bare θ-TaN(0001), ending in Ta, surface Ta atom (bonded to 3 N, and to 2 Cl of the adsorbate; level with the adsorbate-free surface's top heavy atom; one of 2 alike) beside reacted MoCl5 (split into Cl2Mo (on Ta) and 3 × Cl (on Ta)), coverage 1.12 per nm² | r2SCAN ΔSCF on r2SCAN+rVV10 geometries (remark: its lab check passed, but had no case like this; the surface is metastable, as it has a lower form; its calibration, in a metal, may not carry over; other products may be lower) | core-level Ta 4f7/2 binding energy (from the Fermi level, calibrated to one measured line) 23.11 eV